First-principles data

[r2SCAN+rVV10] ZrSi2 (Cmcm), -2% biaxial strain in the (001) plane: calculated bandgap energy = 0.00 eV; vs measured: unstrained ZrSi2 (Cmcm): band gap 0 eV (metallic, no gap)
[HSEsol] Li3BiSe4 (#65): calculated bandgap energy = 0.00 eV
[HSE06+D3(BJ)] HgSbP (#8), +1.6% uniaxial strain along [010]: calculated bandgap energy = 0.00 eV
[optB88-vdW] WTi2VC4 (#160): calculated bandgap energy = 0.00 eV
[HSE06] Ti2Rh (#139), -1.2% biaxial strain in the (001) plane: calculated bandgap energy = 0.00 eV; vs measured: unstrained Ti2Rh (phase not stated): band gap 0 eV (a metal, no gap)
[r2SCAN] LiAuH2 (#166), -3% uniaxial strain along [11-20]: calculated bandgap energy = 0.37 eV
[LDA] CaZn3Ge (#107): calculated bandgap energy = 0.00 eV
[r2SCAN] MoTa3Nb2C3 (#156): calculated bandgap energy = 0.00 eV
[mBEEF] Cd2SnSiP4 (#82), +2.4% biaxial strain in the (110) plane, other dimensions held: calculated bandgap energy = 1.37 eV
[HSE06] Zr2TiPd2In3 (#38) (remark: doubtful: the cell isn't fully relaxed): calculated bandgap energy = 0.00 eV
[r2SCAN+rVV10] Be2SnSiAs4 (I-4), -1.6% biaxial strain in the (110) plane: calculated bandgap energy = 0.80 eV
[HSE06] CoNi3Ga4Ge4 (#121), -3.6% uniaxial strain along [110], other dimensions held: calculated bandgap energy = 0.00 eV
[AM05] SrLiZn (#129), on the lattice of SrMgZn: calculated bandgap energy = 0.00 eV
[PBEsol] Hf3TiCN2 (#107): calculated bandgap energy = 0.00 eV
[HSE06] Cs2TlInO4 (#10): calculated bandgap energy = 2.49 eV
[vdW-DF-cx] BiSb3P4O4 (#1): calculated bandgap energy = 0.88 eV
[HSE06] GaGe2Sb (I-42d) (remark: doubtful): calculated bandgap energy = 0.30 eV
[rVV10] Hf2PtSe2S2Te2 (#8) (remark: doubtful: the gap is so narrow that the bands may be crossed or inverted): calculated bandgap energy = 0.06 eV
[TM] Sr3CuAg2As3 (#155): calculated bandgap energy = 0.00 eV
[HSE12s+SOC] ZrTiCo2Cu2In2 (#115): calculated bandgap energy = 0.00 eV
[DD-RSH-CAM] LiNa3I4 (#121): calculated bandgap energy = 6.60 eV
[MS0] MgScIrSn (#216): calculated bandgap energy = 0.63 eV
[HISS] BaYF5 (#123), -2.25% biaxial strain in the (001) plane: calculated bandgap energy = 9.61 eV
[PBE0] Ga3AlAsP3 (#25): calculated bandgap energy = 2.72 eV